DFT results

[Stillinger-Weber (force field)] wurtzite CdTe, +0.8% biaxial strain in the (0001) plane: ΔE vs. the undeformed cell = 0.825 meV/atom, ⟨σ∥⟩ (tension positive) = 0.463 GPa
[optB88-vdW] trigonal K3Sb2Cl9 [P321, #150], +3% biaxial strain in the (0001) plane: hole conductivity effective mass (directional harmonic mean) = 0.833 m_0